rev-vdW-DF2 predicts that the band of the Si-O stretch of OH bonded to Si (mixed with the motion of the slab's own bonds; one mode per cell) at the reacting site after the step O-MoCl3(OH)* + H2O → O-MoCl2(OH)2* + HCl (earlier: MoCl5 binds at O-H and loses Cl as HCl, then H2O replaces the grafted group's Cl with OH, releasing HCl) on α-cristobalite SiO2(101) surface with 4.9 single silanol groups per nm² (supercell cross-section 1.6 nm²) (remark: such values missed their lab check in r2SCAN+rVV10; the product may have lower forms) has a wave number (harmonic) of 900 cm-1.